DFT results

Compound	Symmetry	Case	Method	Remark	Result
orthorhombic Ag1 Cr1 Hf1 S4(110)	No. 74	terminated by half a plane of Ag, with S beneath	DFT-r2SCAN	-	mean of the two principal surface stresses (tension positive) 0.4 N/m
triclinic Dy1 P1 S1 Se3	No. 2	F atom occupying a S lattice site (FS)	r²SCAN+rVV10 with HSE06 band edges	-	number of unpaired electrons in the +1 charge state 0.00; number of unpaired electrons in the 0 charge state 1; number of unpaired electrons in the -1 charge state 0.00
monoclinic Hf1 O4 Zr1	No. 7	defect pair of an Al atom occupying a Zr lattice site and an Y atom occupying a Hf lattice site (AlZr–YHf), alloy with ordered site occupancy	DFT-r2SCAN	the host may rearrange around Al_Zr–Y_Hf(+1); the host may rearrange around Al_Zr(+1)	pairing energy (energy cost of separating the pair) for (Al_Zr–Y_Hf)⁺¹ from Al_Zr⁺¹ + Y_Hf⁰ 0.91 eV
BaSi4O9	P321	interstitial O	r²SCAN with HSE06 band edges	-	number of unpaired electrons in the +2 charge state 2; number of unpaired electrons in the 0 charge state 0.00; number of unpaired electrons in the -1 charge state 1; number of unpaired electrons in the -2 charge state 0.00
monoclinic Mo1 O4 Y1(11-1)	No. 15	terminated by half a plane of O, with Mo beneath	r²SCAN+U	-	surface formation energy 1.1 J m-2
C8H12O4	P-1	neutral O vacancy, site 2i at 0.49 0.78 0.25, O-rich	r²SCAN+rVV10	-	formation energy of the unrelaxed defect 5.55 eV; change in net magnetisation 0.0 Bohr magnetons
trigonal Cd1 Hg1 Te2	No. 156	N atom occupying a Te lattice site (NTe), Wyckoff site 1a, x = 0, y = 0, z = 0.37	r²SCAN+rVV10 with HSE06 band edges	-	(-1/0) thermodynamic transition level above the valence band edge 0.04 eV; (-1/0) thermodynamic transition level below the conduction band edge 0.57 eV
clinopyroxene CaZnGe2O6	C2/c	(11-1) surface, ending in Ge over O	DFT-r2SCAN	-	change in distance of the outermost Ge atoms from the slab midplane on relaxation -0.92 angstrom
Mo2Se3S	P-6m2	neutral S vacancy, S-rich	r²SCAN+rVV10	-	formation energy of the unrelaxed defect 3.58 eV; change in net magnetisation 0.0 Bohr magnetons
cubic Cr3 Si1	No. 223	neutral vacancy on the Si sublattice (VSi), Si-rich regime	DFT-r2SCAN	-	formation energy of the unrelaxed defect 4.24 eV; change in net magnetisation 0.0 Bohr magnetons
cubic Ga4 Ir4 Sr3	No. 217	In as a dilute alloying solute	DFT-r2SCAN	it replaces Ga; with a chemical potential of -1.1 eV for the replaced atom	enthalpy of solution from the pure element -0.41 eV
Al1 As1	-	defect pair of a C atom occupying an As lattice site and interstitial H (C_As–H_i)	DFT-HSE06	-	pairing energy (energy cost of separating the pair) for (C_As–H_i)⁰ from C_As⁻¹ + H_i⁺¹ 1.22 eV; pairing energy (energy cost of separating the pair) for (C_As–H_i)⁻² from C_As⁻¹ + H_i⁻¹ -0.02 eV
tetragonal Cd1 Se2 Zn1	No. 115	Cd-on-Zn antisite defect (CdZn), in the growth limit that most favours this defect	r²SCAN+rVV10 with HSE06 band edges	-	defect formation energy at mid-gap 0.00 eV
ZnS	-	Ru migration by the interstitial mechanism, zinc-blende, charge 0, unpaired electrons: 2	RPA+ on HSE06's orbitals	this method missed its lab check	energy barrier for migration in three dimensions 0.72 eV
tetragonal Hg1 P2	No. 96	O atom occupying a P lattice site (OP), Wyckoff site 8b, x = 0.02, y = 0.02, z = 0.63	DD-RSH-CAM	-	(-1/+1) thermodynamic transition level above the valence band edge 1.05 eV; (-1/+1) thermodynamic transition level below the conduction band edge 0.72 eV
dolomite CaMg(CO3)2	R-3	(10-14) surface, ending in O over O and CaMgC2O2	DFT-r2SCAN	-	surface formation energy 0.6 J m-2
monoclinic Cu1 O9 P2 Zn3(110)	No. 12	O-terminated, with O beneath, from the bulk band edges	DFT-r2SCAN	-	electron affinity (EA) 5.8 eV
cubic Ge7 Ir3(110)	No. 229	terminated by half a plane of Ge, with IrGe beneath	DFT-r2SCAN	-	work function 4.5 eV
Ag2BeSnSe4	I-4	Nd on Ag's site, site 2c at 0 0.5 0.25	r²SCAN+rVV10 with HSE06 band edges	further charges may be stable	unpaired electron count excluding 4f shells at charge +2 0.00; unpaired electron count excluding 4f shells at charge +1 1; unpaired electron count excluding 4f shells at charge 0 0.00
CoTiO3	R-3	(0001) surface, ending in Co over 3 O	r²SCAN+U	-	local moment on the cobalt atoms nearest the surface 2.41 Bohr magnetons
orthorhombic Mg1 O7 V3(110)	No. 62	O-terminated, with V and 2 O beneath	r²SCAN+U	-	local moment on the vanadium atoms nearest the surface 1.22 Bohr magnetons
rhombohedral Bi1 Fe1 Mn1 O6 Sr1(11-20)	No. 146	O-terminated, with O and O beneath and, on the other side, terminated by 2 O, with O beneath	r²SCAN+U	-	surface energy γ̄ (mean of top and bottom surfaces) 1.28 J m-2; energy of occupied surface states above the valence band maximum 0.53 eV; empty surface state depth below EC 0.14 eV; mean direction-averaged surface stress (tensile positive) 0.9 N/m
orthorhombic NiSi	No. 62	Pt as a dilute alloying solute	DFT-r2SCAN	it replaces Ni; with a chemical potential of -0.85 eV for the replaced atom	enthalpy of solution from the pure element -1.14 eV
tetragonal Al8 Ca1 Mn4(101)	No. 139	Al-terminated, with CaMn2Al2 beneath	DFT-r2SCAN	-	work function 4.0 eV